Calculated properties

formula; symmetry; case; functional; result
Ni2HfGa; Fm-3m; -; r2SCAN; "shear modulus 38 GPa; Young's modulus 107 GPa"
Sm3Sc2Pt3 intermetallic; P6_3/mcm; -; r2SCAN; "shear modulus 20 GPa; Young's modulus 56 GPa"
Ti10GaSb6 (titanium gallium antimonide); P-31m; (0001) surface plane; r2SCAN; surface energy 1.23 J/m²
Y7Th2C3N3F6; P3m1; -; r2SCAN; "elongation of the equilibrium shape 1; flatness of the equilibrium shape 3.54; share of the equilibrium shape on its main form of face 64 %; mean surface energy of the equilibrium shape 0.64 J/m²; formation energy of a 5 nm particle -2.319 eV per atom; sphericity of the equilibrium shape 0.67"